Computed values

Crystal & Case & Functional & Remark & Electron-impact TICS at 12 eV [Å²] & Electron-impact TICS at 15 eV [Å²] & Electron-impact TICS at 20 eV [Å²] & Electron-impact TICS at 30 eV [Å²] & Electron-impact TICS at 50 eV [Å²] & Electron-impact TICS at 70 eV [Å²] \\
\hline
gaseous CH3Br & name: bromomethane & binary-encounter-Bethe (BEB) theory on G0W0 levels//ωB97X-D3(BJ) & not checked against measurements & 0.423 & 1.39 & 3.22 & 5.62 & 7.35 & 7.54 \\
gaseous SiHFClI & name: chlorofluoroiodosilane & binary-encounter-Bethe (BEB) theory on G0W0 levels//ωB97X-D3(BJ) & not checked against measurements & 0.502 & 2.14 & 5.02 & 8.98 & 11.9 & 12.3 \\
gaseous PtOF & name: fluorooxoplatinum & binary-encounter-Bethe (BEB) theory on G0W0 levels//ωB97X-D3(BJ) & not checked against measurements; a ground state's spin is unsure & 0.0779 & 0.806 & 2.59 & 5.18 & 7.57 & 8.35 \\
gaseous IrHF3 & name: trifluorohydridoiridium & binary-encounter-Bethe (BEB) theory on G0W0 levels//ωB97X-D3(BJ) & not checked against measurements & 0.0941 & 0.523 & 2.19 & 5.12 & 7.97 & 9.06 \\
gaseous SiH3(iBu) & name: isobutylsilane & binary-encounter-Bethe (BEB) theory on G0W0 levels//ωB97X-D3(BJ) & not checked against measurements & 0.157 & 1.93 & 5.85 & 11.4 & 15.6 & 16.3 \\
gaseous HfCl2Br2 & name: dibromodichlorohafnium & binary-encounter-Bethe (BEB) theory on G0W0 levels//ωB97X-D3(BJ) & not checked against measurements & 0.233 & 3.08 & 8.07 & 14.1 & 18.3 & 18.8 \\
gaseous MoO2(OH)2 & name: dihydroxodioxomolybdenum & binary-encounter-Bethe (BEB) theory on G0W0 levels//ωB97X-D3(BJ) & not checked against measurements & 0.0210 & 0.825 & 3.09 & 6.50 & 9.81 & 11.0 \\
gaseous BMe2(iPr) & name: isopropyldimethylborane & binary-encounter-Bethe (BEB) theory on G0W0 levels//ωB97X-D3(BJ) & not checked against measurements & 0.303 & 1.93 & 6.13 & 12.1 & 16.8 & 17.6 \\
gaseous HfCl4(PH3) & name: tetrachloro(phosphine)hafnium & binary-encounter-Bethe (BEB) theory on G0W0 levels//ωB97X-D3(BJ) & not checked against measurements & 0.296 & 3.31 & 9.14 & 16.5 & 21.9 & 22.6 \\
gaseous WO2(OtBu)2 & name: bis(tert-butoxo)dioxotungsten & binary-encounter-Bethe (BEB) theory on Hartree-Fock orbitals with an ωB97M-V threshold & not checked against measurements & 0.138 & 1.35 & 6.88 & 16.3 & 25.2 & 27.9 \\
gaseous TeO2 & name: tellurium dioxide & binary-encounter-Bethe (BEB) theory on G0W0 levels//ωB97X-D3(BJ) & not checked against measurements & 0.164 & 1.02 & 2.68 & 5.00 & 7.04 & 7.59 \\
gaseous Ge(CH2SiMe3)Cl3 & name: trichloro(trimethylsilylmethyl)germane & binary-encounter-Bethe (BEB) theory on G0W0 levels//ωB97X-D3(BJ) & not checked against measurements & 0.371 & 3.58 & 10.8 & 20.5 & 27.8 & 28.9 \\
gaseous SiH3(iPr) & name: isopropylsilane & binary-encounter-Bethe (BEB) theory on G0W0 levels//ωB97X-D3(BJ) & not checked against measurements & 0.164 & 1.62 & 4.91 & 9.55 & 12.9 & 13.4 \\
gaseous AlH2Et & name: ethyldihydridoaluminium & binary-encounter-Bethe (BEB) theory on G0W0 levels//ωB97X-D3(BJ) & not checked against measurements & 0.392 & 1.67 & 4.34 & 7.77 & 10.1 & 10.3 \\
gaseous TaF5(thf) & name: pentafluoro(tetrahydrofuran)tantalum & binary-encounter-Bethe (BEB) theory on G0W0 levels//ωB97X-D3(BJ) & not checked against measurements & 0.00905 & 0.604 & 4.28 & 11.1 & 17.9 & 20.4 \\
gaseous Ta(O)Me3 & name: trimethyloxotantalum & binary-encounter-Bethe (BEB) theory on G0W0 levels//ωB97X-D3(BJ) & not checked against measurements & 0.457 & 2.29 & 6.22 & 11.5 & 15.5 & 16.4 \\
gaseous TiClBr3 & name: tribromochlorotitanium & binary-encounter-Bethe (BEB) theory on G0W0 levels//ωB97X-D3(BJ) & not checked against measurements & 0.437 & 3.62 & 8.60 & 14.5 & 18.6 & 19.1 \\
gaseous ScCl3(PMe3) & name: trichloro(trimethylphosphine)scandium & binary-encounter-Bethe (BEB) theory on Hartree-Fock orbitals with an ωB97M-V threshold & not checked against measurements & 0.315 & 2.95 & 8.58 & 16.4 & 22.6 & 23.8 \\
gaseous PCl2(NHMe) & name: dichloro(methylamino)phosphine & binary-encounter-Bethe (BEB) theory on G0W0 levels//ωB97X-D3(BJ) & not checked against measurements & 0.584 & 2.48 & 6.14 & 11.2 & 15.2 & 15.8 \\
gaseous InH2Br & name: bromodihydridoindium & binary-encounter-Bethe (BEB) theory on G0W0 levels//ωB97X-D3(BJ) & not checked against measurements & 0.633 & 2.28 & 4.65 & 7.38 & 9.35 & 9.55 \\
gaseous NbF4(NEtMe) & name: (ethylmethylamido)tetrafluoroniobium & binary-encounter-Bethe (BEB) theory on G0W0 levels//ωB97X-D3(BJ) & not checked against measurements & 0.165 & 0.855 & 4.39 & 10.5 & 16.3 & 18.4 \\
gaseous HfCl3(OSiH3) & name: trichloro(siloxo)hafnium & binary-encounter-Bethe (BEB) theory on G0W0 levels//ωB97X-D3(BJ) & not checked against measurements & 0.0134 & 2.32 & 7.23 & 13.6 & 18.6 & 19.5 \\
gaseous WOCl4(py) & name: tetrachlorooxo(pyridine)tungsten & binary-encounter-Bethe (BEB) theory on Hartree-Fock orbitals with an ωB97M-V threshold & not checked against measurements & 0.323 & 2.75 & 8.69 & 17.7 & 25.7 & 27.6 \\
gaseous c-C5H10 & name: cyclopentane & binary-encounter-Bethe (BEB) theory on G0W0 levels//ωB97X-D3(BJ) & not checked against measurements & 0.0738 & 1.68 & 4.86 & 9.65 & 13.5 & 14.2 \\
gaseous MnCl2 & name: manganese dichloride & binary-encounter-Bethe (BEB) theory on G0W0 levels//ωB97X-D3(BJ) & not checked against measurements & 0.0878 & 1.59 & 4.09 & 7.25 & 9.72 & 10.2 \\
gaseous CuF(NH2) & name: amidofluorocopper & binary-encounter-Bethe (BEB) theory on G0W0 levels//ωB97X-D3(BJ) & not checked against measurements & 0.0969 & 0.689 & 1.94 & 3.90 & 6.00 & 6.87 \\
gaseous Ta(tBu)Cl4 & name: (tert-butyl)tetrachlorotantalum & binary-encounter-Bethe (BEB) theory on G0W0 levels//ωB97X-D3(BJ) & not checked against measurements & 0.536 & 4.03 & 11.4 & 21.2 & 28.7 & 29.9 \\
gaseous TiCl3(OMe) & name: trichloro(methoxo)titanium & binary-encounter-Bethe (BEB) theory on G0W0 levels//ωB97X-D3(BJ) & not checked against measurements & 0.152 & 2.36 & 6.59 & 12.4 & 17.1 & 18.1 \\